Simulation summary

When the (112̄0) surface plane of In2 La3 Zn1 [P3̄m1, No. 164] (8.1 Å film) is calculated with DFT (LDA), the density of states within about 0.2 eV of the Fermi level is 1.140 states/eV per atom.
When a free-standing 2D crystal of Se1 Te2 [R3m, No. 160] (1 layer) is calculated with HSEsol (remark: doubtful), the ionization energy is 6.00 eV.
We ran r²SCAN+rVV10 on the point defect Cd(Pd) (next to 2 Ga, 2 Ge and 7 Pd) in Ga1 Ge2 Pd8 [Immm, No. 71] (4.17% Cd) and found that its density of states within about 0.4 eV of the Fermi level is 0.297 states/eV per atom.
When AlBiO4 [Cmmm] is calculated with hybrid DFT (HSE06), the volume is 11.1 Å³/atom.
We ran PET-OMAD-S+D3(BJ) (machine-learned potential) on Cd1 Cu2 Ge1 S3 Te1 [Cm, No. 8] and found that its lowest optical phonon at the zone centre (negative if imaginary) is 43.71 cm⁻¹.
We ran DFT-PBEsol on the (100) surface plane of P1 S1 U1 [P4/nmm, No. 129] (14.8 Å film) and found that its density of states within about 0.2 eV of the Fermi level is 1.755 states/eV per atom, its spin polarisation near the Fermi level is 73.89 % and its largest spin moment on one atom is 1.839 μB.
We ran HISS on the (001) surface plane of Ag4 Au3 [C2/m, No. 12] (12.5 Å film) (remark: doubtful: it includes the strain energy of another functional's geometry) and found that its surface energy is 0.82 J/m2.
We ran DFT (r2SCAN) on the (100) surface of BaAg2SiS2Te2 [C2] (17.8 Å film) (remark: doubtful: the cells may differ in a second way, such as a distortion that only some of them made, so their differences needn't come from the stated change) and found that its electron affinity is 3.88 eV.
When the point defect As(P) in K1 P1 Zn1 [P6₃/mmc, No. 194] (1 in 8) is calculated with DFT (r2SCAN), the lattice constant a is 4.079 Å, the lattice constant c is 10.16 Å, the mean distance from the doped site to its 3 nearest neighbours is 2.414 Å and the change in volume per atom is 1.062 %.
When the (10-11) surface of Nb2Mo3 [R-3m] (11.2 Å film) is calculated with MACE-MPA-0 (machine-learned potential), the surface energy is 2.97 J/m2.
We ran rev-vdW-DF2 on SiGeS2Se2 [P21] and found that its volume is 25.5 Å³/atom.
We ran rev-vdW-DF2 on the point defect Ge(Al) in Al4 Ir3 Rh1 [I4/mmm, No. 139] (1 in 16) (remark: doubtful: it includes the strain energy of another functional's geometry) and found that its substitution energy is 2.57 eV.
When the point defect S(Se) in Ga1 Se1 Zr1 [P4/nmm, No. 129] (1 in 8) is calculated with DFT-PBEsol, the density of states within about 0.4 eV of the Fermi level is 0.486 states/eV per atom.
We ran TM on the point defect W(Hf) in AlB2-type hafnium diboride (1 in 8) and found that its density of states within about 0.4 eV of the Fermi level is 0.159 states/eV per atom.
When the point defect Hᵢ[0] in Ga1 Mg1 Pd2 [P4/mmm, No. 123] (32-atom cell, from the pure elements) is calculated with DFT-PBEsol, the defect formation energy is 0.51 eV.
We ran hybrid DFT (HSE06) on Ga4Al2BP7 [R3m] and found that its calculated widest gap near the Fermi level is 1.498 eV and its calculated gap between filled and empty levels is 1.498 eV.